compound	symmetry	functional	spin polarisation of the current, negative for the minority spin [%]	lowest plasma frequency of any direction [eV]	highest plasma frequency of any direction [eV]	resistivity times mean free path [10⁻¹⁶ Ω m²]	resistivity times mean free path, along the best axis [10⁻¹⁶ Ω m²]	resistivity times mean free path, along the worst axis [10⁻¹⁶ Ω m²]
TiFeCo	#74	DFT-r2SCAN	38	3.54	3.78	11.6	10.6	13.3
UAl3	#221	DFT-r2SCAN	0.00	4.83	4.83	13.7	13.7	13.7
Ni8Si	#139	DFT-r2SCAN	36	5.38	5.65	7.3	6.6	7.7
CaCu5-type LaNi5	#191	DFT-r2SCAN	7	3.68	4.43	12.4	9.7	14.4
Fe5Al6	#71	DFT-r2SCAN	0.00	1.61	2.84	29.5	18.4	53.3
TiCoRu2Al2	#156	DFT-r2SCAN	7	2.21	3.22	19.4	16.0	33.2
Ta2Co3Ga	#194	DFT-r2SCAN	46	2.34	3.69	16.6	10.6	23.0
CoOsAl2	#225	DFT-r2SCAN	0.00	5.33	5.33	12.7	12.7	12.7
Ac2Al9	#63	DFT-r2SCAN	0.00	2.24	4.71	20.7	14.9	48.9
ScTi3Ni12	#187	DFT-r2SCAN	0.00	1.90	2.34	25.5	23.7	29.9
Ni7Si	#123	DFT-r2SCAN	36	2.64	3.77	12.9	10.8	21.4
FeAl6	#63	DFT-r2SCAN	0.00	1.81	4.02	22.8	16.4	59.1
Nb2FeAl3	#63	DFT-r2SCAN	14	2.51	2.95	20.9	18.3	25.1
B2 NiAl	-	DFT-r2SCAN	0.00	7.35	7.35	7.3	7.3	7.3
Ta3Co2Ni4	#139	DFT-r2SCAN	0.00	1.97	3.35	19.6	15.0	51.7
TaCoSi	#62	DFT-r2SCAN	0.00	1.18	1.74	55.1	41.4	75.7